monoclinic CuTiF6 [C2/c]; r2SCAN; volume per atom: 12.1 Å3/atom